amorphous In-Zn oxide (In:Zn = 1:3), Zn atom (bonded to 4 O at 1.96 to 2.10 Å) (the higher in coupling of 2 such), defect-free, quenched sample 4 by HSE06 on r2SCAN geometries (remark: such values missed their lab check; a learned potential made the glass; the sign means little, as η is near 1) -> ⁶⁷Zn quadrupole coupling constant (C_Q) 18.3 MHz
amorphous indium gallium zinc oxide with an atomic ratio of In:Ga:Zn = 1:3:6, Zn atom (bonded to 4 O at 1.94 to 2.09 Å), non-defective cell, melt-quench realization 2 by LAK on r2SCAN geometries (remark: such values missed their lab check; a learned potential made the glass) -> ⁶⁷Zn quadrupole coupling constant (C_Q) 38.3 MHz